Stillinger-Weber (force field) gives zinc-blende CdTe (#216) (-1% biaxial strain in the (111) plane) a strain-induced change in total energy of 1.751 meV per atom and a mean in-plane normal stress in the tension-positive convention of -0.835 GPa.

LDA predicts that As1 B1 Ga1 N1 (#187) (-1% biaxial strain in the (0001) plane) has a strain-induced change in total energy of 5.352 meV per atom and a mean in-plane normal stress in the tension-positive convention of -5.678 GPa.

PBEsol predicts that PbSnSSe (R3m) (-1% biaxial strain in the (0001) plane) has a strain-induced change in total energy of 1.403 meV per atom and a mean in-plane normal stress in the tension-positive convention of -0.814 GPa.

r²SCAN+D3(BJ) predicts that Te1 Zr1 (#129) (-2.4% biaxial strain in the (001) plane) (remark: doubtful) has a strain-induced change in total energy of 20.02 meV per atom.

PBEsol predicts that InGa2N3 (P3m1) (+1.2% biaxial strain in the (0001) plane) has a strain-induced change in total energy of 3.375 meV per atom and a mean in-plane normal stress in the tension-positive convention of 3.983 GPa.

PET-OMat-S (machine-learned potential) gives rock-salt ScN (#225) (-1.5% biaxial strain in the (110) plane) a strain-induced change in total energy of 7.601 meV per atom and a mean in-plane normal stress in the tension-positive convention of -7.161 GPa.

GFN1-xTB (tight binding) predicts that As1 Ga2 In2 N3 (#25) (+2.4% biaxial strain in the (010) plane) has a strain-induced change in total energy of 8.166 meV per atom and a mean in-plane normal stress in the tension-positive convention of 3.131 GPa.

SevenNet-l3i5 (machine-learned potential) predicts that CoNiGeSi3 (R3m) (+1.6% uniaxial strain along [0001]) has a strain-induced change in total energy of 1.069 meV per atom and a longitudinal stress in uniaxial tension (+) or compression (−) of 1.555 GPa.